Simulation summary

DFT-r2SCAN predicts that a hydrogen-on-arsenic substitution (H$_{As}$) in zincblende indium(III) arsenide in F$\bar{4}$3m, No. 216 (charge-neutral defect, H relaxed from the lattice site to an interstitial-like position next to a vacancy) has a H displacement from the ideal lattice site of 1.38 Å.